Task: estimate the DFT (PBEsol) result for MgCd2Hg2Te5 in Cm.
Answer: atomic volume 34.2 Å³ per atom